Mn8 Nb3 Ta1 in P1, #1 by r2SCAN meta-GGA -> total spin mag. moment incl. SO coupling 0.56 μB per formula unit